First-principles data

compound; symmetry; case; method; result
orthorhombic Nb₇C₂N₅; No. 71; Immm ordering, 29% unlike pairs; MACE-MPA-0 (machine-learned potential); enthalpy of formation -0.83 eV atom⁻¹
Mg2Cd3S5; I-4m2; -; PBEsol; V/N 23.8 Å³ per atom